First-principles data

| Compound | Space group | Case | Method | Remark | Result |
|---|---|---|---|---|---|
| lithium nickel silicide (LiNi$_{2}$Si) | Fm$\bar{3}$m, #225 | - | r²SCAN + Boltzmann transport with electron-phonon scattering | this method missed its lab check on Hall coefficients for a constant mean free path | ordinary weak-field Hall coefficient at 295 K (negative if electron-like) 0.772 ×10⁻¹⁰ m³/C; phonon-limited Hall mobility at 295 K 12 cm²/(V s) |
| gold thallium antimonide (AuTlSb) | Pna2$_{1}$, #33 | r2SCAN structure, axes c < a < b | HSE06 + Boltzmann transport with a constant mean free path | the same calculation in r2SCAN missed its lab check; without dispersion, so weakly bound layers or chains may lie too far apart; so anisotropic that a polycrystal's value can lie far from the mean | ordinary weak-field Hall coefficient at 295 K (negative if electron-like) (field along a) 26.8 ×10⁻¹⁰ m³/C; ordinary weak-field Hall coefficient at 295 K (negative if electron-like) (field along b) 19.1 ×10⁻¹⁰ m³/C; ordinary weak-field Hall coefficient at 295 K (negative if electron-like) (field along c) 11.8 ×10⁻¹⁰ m³/C; ordinary weak-field Hall coefficient at 295 K (negative if electron-like) (averaged over directions) 19.2 ×10⁻¹⁰ m³/C |
| L12 LaPd3 | Pm-3m | - | PBEsol + Boltzmann transport with electron-phonon scattering | the same calculation in r2SCAN missed its lab check on Hall coefficients for a constant mean free path | ordinary weak-field Hall coefficient at 295 K (negative if electron-like) 1.18 ×10⁻¹⁰ m³/C; phonon-limited Hall mobility at 295 K 16 cm²/(V s) |
| Li$_{2}$PdIn intermetallic | F$\bar{4}$3m, #216 | r2SCAN structure | PBEsol + Boltzmann transport with a constant relaxation time | the same calculation in r2SCAN missed its lab check on Hall coefficients for a constant mean free path; the mean Hall coefficient's sign depends on the scattering that is assumed | ordinary weak-field Hall coefficient at 295 K (negative if electron-like) 0.633 ×10⁻¹⁰ m³/C |
| δ′-Ti2N | I41/amd | r2SCAN structure | HSE06 + Boltzmann transport with a constant mean free path | the same calculation in r2SCAN missed its lab check; the mean Hall coefficient's sign depends on the scattering that is assumed | ordinary weak-field Hall coefficient at 295 K (negative if electron-like) (field along a) -0.275 ×10⁻¹⁰ m³/C; ordinary weak-field Hall coefficient at 295 K (negative if electron-like) (field along c) -0.791 ×10⁻¹⁰ m³/C; ordinary weak-field Hall coefficient at 295 K (negative if electron-like) (averaged over directions) -0.447 ×10⁻¹⁰ m³/C |
| Li2Pd | P6/mmm | r2SCAN structure | r²SCAN + Boltzmann transport with a constant relaxation time | this method missed its lab check on Hall coefficients for a constant mean free path; the lattice has imaginary phonons at 295 K in one or more functionals; so anisotropic that a polycrystal's value can lie far from the mean | ordinary weak-field Hall coefficient at 295 K (negative if electron-like) (field along a) -0.994 ×10⁻¹⁰ m³/C; ordinary weak-field Hall coefficient at 295 K (negative if electron-like) (field along c) -0.447 ×10⁻¹⁰ m³/C; ordinary weak-field Hall coefficient at 295 K (negative if electron-like) (averaged over directions) -0.812 ×10⁻¹⁰ m³/C |
| lutetium silicide (Lu$_{5}$Si$_{3}$) | P6$_{3}$/mcm, #193 | r2SCAN structure | LAK + Boltzmann transport with a constant mean free path | the same calculation in r2SCAN missed its lab check | ordinary weak-field Hall coefficient at 295 K (negative if electron-like) (field along a) -5.34 ×10⁻¹⁰ m³/C; ordinary weak-field Hall coefficient at 295 K (negative if electron-like) (field along c) -23.0 ×10⁻¹⁰ m³/C; ordinary weak-field Hall coefficient at 295 K (negative if electron-like) (averaged over directions) -11.2 ×10⁻¹⁰ m³/C |
| scandium rhodium gallium boride (Sc$_{2}$Rh$_{5}$GaB$_{2}$) | P4/mbm, #127 | r2SCAN structure | HSE06 + Boltzmann transport with a constant mean free path | the same calculation in r2SCAN missed its lab check; so anisotropic that a polycrystal's value can lie far from the mean | ordinary weak-field Hall coefficient at 295 K (negative if electron-like) (field along a) 13.5 ×10⁻¹⁰ m³/C; ordinary weak-field Hall coefficient at 295 K (negative if electron-like) (field along c) 10.7 ×10⁻¹⁰ m³/C; ordinary weak-field Hall coefficient at 295 K (negative if electron-like) (averaged over directions) 12.6 ×10⁻¹⁰ m³/C |